- fluorinated β-Ga2O3(010), with 11.6 F per nm², reaction Ga* + 3 F* + 2 Sn(acac)2(g) → Ga vacancy + GaF(acac)2(g) + 2 SnF(acac)(g) at a top Ga atom (originally bonded to 3 F and 2 O), 1.37 nm² cell: RPBE//r2SCAN+rVV10 (remark: r2SCAN+rVV10 missed its lab check on which materials etch; the surface is metastable, as it has a lower form) overall reaction energy per removed atom 0.63 eV
- fluorinated α-Al2O3(0001), with 15.3 F per nm², reaction Al* + 3 F* + SiI4(g) → Al vacancy + AlF2I(g) + SiFI3(g) at a top Al atom (originally bonded to 3 O and 3 F), 1.37 nm² cell: rev-vdW-DF2//r2SCAN+rVV10 (remark: r2SCAN+rVV10 missed its lab check on which materials etch) overall reaction energy per removed atom 3.85 eV